Computed values

Task: estimate the DD-r2SCANH with spin-orbit coupling result for orthorhombic CuLaBaTe3 (#62).
Answer: lowest direct band-to-band transition energy minus band gap in DD-r2SCANH 0.00 eV

Q: What does DD-r2SCANH with spin-orbit coupling give for tetragonal Ga3LiAs2Te2 (#115)?
A: The lowest direct band-to-band transition energy minus band gap in DD-r2SCANH is 0.01 eV.

Q: What does DD-r2SCANH with spin-orbit coupling give for cubic ZrSr6O8 (#225)?
A: The lowest direct band-to-band transition energy minus band gap in DD-r2SCANH is 0.00 eV.

Task: estimate the DD-r2SCANH result for weberite-type TaDy3O7 (#20) (remark: 4f levels left out).
Answer: lowest direct band-to-band transition energy minus band gap in DD-r2SCANH 0.25 eV

Q: What does DD-r2SCANH with spin-orbit coupling give for yavapaiite-type BaGeP2O8 (#12)?
A: The lowest direct band-to-band transition energy minus band gap in DD-r2SCANH is 0.14 eV.

Q: What does DD-r2SCANH with spin-orbit coupling give for orthorhombic SbBF8 (#63)?
A: The lowest direct band-to-band transition energy minus band gap in DD-r2SCANH is 0.00 eV.

Q: What does DD-r2SCANH with spin-orbit coupling give for monoclinic Al2Cu2Te3Se (#5)?
A: The lowest direct band-to-band transition energy minus band gap in DD-r2SCANH is 0.00 eV.

Q: What does DD-r2SCANH with spin-orbit coupling give for monoclinic CuBaSiTe3 (#7)?
A: The lowest direct band-to-band transition energy minus band gap in DD-r2SCANH is 0.11 eV.

Task: estimate the DD-r2SCANH with spin-orbit coupling result for orthorhombic CuNa2P (#63).
Answer: lowest direct band-to-band transition energy minus band gap in DD-r2SCANH 0.19 eV

Task: estimate the DD-r2SCANH with spin-orbit coupling result for tetragonal Ga2TeS2 (#109).
Answer: lowest direct band-to-band transition energy minus band gap in DD-r2SCANH 0.09 eV

Q: What does DD-r2SCANH with spin-orbit coupling give for delafossite copper scandium oxide (#166)?
A: The lowest direct band-to-band transition energy minus band gap in DD-r2SCANH is 0.04 eV.

Q: What does DD-r2SCANH give for monoclinic TiSi2O6 (#5)?
A: The lowest direct band-to-band transition energy minus band gap in DD-r2SCANH is 0.05 eV.

Q: What does DD-r2SCANH with spin-orbit coupling give for CuCd2GaTe4 (I-42m)?
A: The lowest direct band-to-band transition energy minus band gap in DD-r2SCANH is 0.00 eV.

Q: What does DD-r2SCANH with spin-orbit coupling give for CaPbO3 (Pnma)?
A: The lowest direct band-to-band transition energy minus band gap in DD-r2SCANH is 0.00 eV.

Task: estimate the DD-r2SCANH with spin-orbit coupling result for rhombohedral SnInBr3 (#161).
Answer: lowest direct band-to-band transition energy minus band gap in DD-r2SCANH 0.00 eV

Q: What does DD-r2SCANH with spin-orbit coupling give for Cu2BeSiSe4 (I-42m)?
A: The lowest direct band-to-band transition energy minus band gap in DD-r2SCANH is 0.04 eV.